First-principles data

Al6CuIr2Ni (#38), at a pressure of 2.5 GPa; DFT-r2SCAN; density of states within about 0.2 eV of the Fermi energy 0.314 states/eV per atom
Nb2Si2Ti (#127), -1.5% isotropic strain within the (001) plane; DFT-r2SCAN; density of states within about 0.2 eV of the Fermi energy 0.250 states/eV per atom; E_strain 9.129 meV atom⁻¹; mean in-plane stress σ∥ (positive = tensile) -6.164 GPa
BaO3Pd2 (#65); rMS-RPBEl; density of states within about 0.2 eV of the Fermi energy 0.436 states/eV per atom
Hf3ZnO (Cmcm), on the lattice of Hf3NiO; DFT-r2SCAN; density of states within about 0.2 eV of the Fermi energy 0.507 states/eV per atom
PtTaNbTe6 (Cm), -3% biaxial strain in the (001) plane; vdW-DF-C09; density of states within about 0.2 eV of the Fermi energy 0.211 states/eV per atom
C2CrHf4N3 (#107); DFT-PBEsol (remark: not the ground state); density of states within about 0.2 eV of the Fermi energy 0.383 states/eV per atom; spin polarization near the Fermi level 32.76 %; largest atomic spin magnetic moment 1.919 μ_B
MnTiW2 (#129), +2.4% isotropic strain within the (001) plane; DFT (LDA); density of states within about 0.2 eV of the Fermi energy 0.595 states/eV per atom
Pd3TeSSe4 (P3m1), +0.5% biaxial strain in the (0001) plane; r²SCAN+D3(BJ); density of states within about 0.2 eV of the Fermi energy 0.417 states/eV per atom; E_strain 0.453 meV atom⁻¹; mean in-plane stress σ∥ (positive = tensile) 0.732 GPa